At the r2SCAN level, La₃CuHfS₇(101̄1) surface in P6₃ shows a specific surface energy of 0.55 J/m^2.

According to r2SCAN, CsCl-type OsAl(100) surface has a specific surface energy of 2.92 J/m^2.

At the r²SCAN+D4 level, bismuth bromide(112̄) surface in C2/m shows a specific surface energy of 0.17 J/m^2.

According to r2SCAN, PtBe(210) surface in Pm3̄m has a specific surface energy of 1.83 J/m^2.